Calculated properties

trigonal TiWN<sub>2</sub>(10-10) (space group P-3m1, no. 164), 4.9 Å thick film by DFT-PBEsol -> density of states within about 0.2 eV of the Fermi energy 0.504 states/eV per atom
bcc Fe(0 0 1), 7.2 Å thick film by DFT-PBE -> density of states within about 0.2 eV of the Fermi energy 1.177 states/eV per atom, spin polarization near the Fermi level -29.72 %, maximum spin magnetic moment on a single atom 2.893 μB
4H-Ag (space group P63/mmc), (0001) surface, 11.7 Å film by DFT-PBE -> density of states within about 0.2 eV of the Fermi energy 0.296 states/eV per atom
cubic In<sub>3</sub>Lu(1 1 1) (space group Pm-3m, no. 221), 10.3 Å thick film by PBE+D3 (remark: doubtful) -> density of states within about 0.2 eV of the Fermi energy 0.469 states/eV per atom
trigonal Sc<sub>2</sub>LuN<sub>3</sub>(10-10) (space group P-3m1, no. 164), 11.2 Å thick film by DFT-PBEsol -> density of states within about 0.2 eV of the Fermi energy 0.241 states/eV per atom
Sr2AuC, (001) film, about 10 Å thick, with As for the outermost Au by DFT-PBEsol -> density of states within about 0.2 eV of the Fermi energy 0.946 states/eV per atom
α-VSr<sub>2</sub>O<sub>4</sub> (space group I4/mmm, no. 139) by DFT-r2SCAN -> density of states within about 0.2 eV of the Fermi energy 0.284 states/eV per atom, spin polarization near the Fermi level 94.71 %, maximum spin magnetic moment on a single atom 0.784 μB
monoclinic Al<sub>4</sub>Co<sub>3</sub>(0 0 1) (space group C2/m, no. 12), 4.5 Å thick film by DFT-PBEsol -> density of states within about 0.2 eV of the Fermi energy 1.062 states/eV per atom
orthorhombic MoTi(0 1 0) (space group Cmmm, no. 65), 11.7 Å thick film by DFT-PBE -> density of states within about 0.2 eV of the Fermi energy 1.226 states/eV per atom
ε-FeSi-type NiSi by optB86b-vdW -> density of states within about 0.2 eV of the Fermi energy 0.339 states/eV per atom
cubic AgLi<sub>2</sub>Ge(1 1 0) (space group Fm-3m, no. 225), 4.4 Å thick film by DFT-PBEsol -> density of states within about 0.2 eV of the Fermi energy 0.465 states/eV per atom
NiCuSi (space group F-43m), (110) surface, 3.8 Å film by revPBE -> density of states within about 0.2 eV of the Fermi energy 0.711 states/eV per atom